We ran RPBE//rev-vdW-DF2 on the reaction CF2O* → CFO* + F* on Ir(100) (remark: not checked against measurements) and found that its ΔrE for separately adsorbed species is -0.83 eV.

We ran r2SCAN+rVV10//rev-vdW-DF2 on the reaction CNH* → NH* + C* on Al-terminated D023-ZrAl3(110) (remark: not checked against measurements) and found that its ΔrE for separately adsorbed species is -1.21 eV.

When the reaction BHCl2* → BHCl* + Cl* on Rh(100) is calculated with optB88-vdW//rev-vdW-DF2 (remark: not checked against measurements), the ΔrE for separately adsorbed species is -0.57 eV.